DFT results

a C dangling bond (backed by three Si) with N in place of the C near the interface of SiO2 on the polar faces of 4H-SiC, 0.9 Å into the 4H-SiC from interface 2, the C face, (000-1), of 4H-SiC against SiO2 by r2SCAN (remark: one site in one model; not checked against measurements) -> passivation reaction energy (negative if exothermic) exchanging atoms with N2 molecules and graphite (Fermi level at mid-gap of 4H-SiC) -3.19 eV